Hf₄CuZn (space group P4/mcc), neutral Zn_Hf defect, 24-atom simulation cell
functional: r2SCAN
average nearest-neighbor outward relaxation at the defect site: -0.004 Å
maximum atomic displacement in the host lattice: 0.063 Å

VPd₂NiGe₂ (space group P2₁/m), (0 0 1) facet, 14.4 Å thick layer
functional: r2SCAN
work function Φ: 4.47 eV